Simulation summary

| Compound | Symmetry | Theory | Result |
|---|---|---|---|
| orthorhombic Mn2OCl2 | Fddd | r²SCAN+U+rVV10 | lead of the best altermagnetic order over the best other 24.4 meV per magnetic atom |
| tetragonal CsMn2Be2As3 | P4mm | r²SCAN+rVV10 | lead of the best altermagnetic order over the best other -0.1 meV per magnetic atom; mean altermagnetic splitting 0.211 eV; largest altermagnetic splitting 0.74 eV |